Task: estimate the DFT (r2SCAN) result for FeB-type thorium monosilicide (anion: Si).
Answer: ΔE$_{rxn}$ for hydrolytic decomposition yielding SiH$_4$ -2.78 eV per H₂O